DFT results

Within transition-state theory on ωB97M-V//r²SCAN+rVV10, butylphosphonic acid adsorbed on methylated amorphous SiO2 (a model of SiOCH), with 2.8 Si-CH3 and 1.4 OH per nm² (1.45 nm² cell, gas at 10 Pa) (remark: not checked against measurements; one patch of a glass that a learned potential made; the slab may have a lower form) is found to have a base-10 logarithm of the equilibrium fractional coverage of the intact adsorbate at 250 °C, without reactions of -3.6.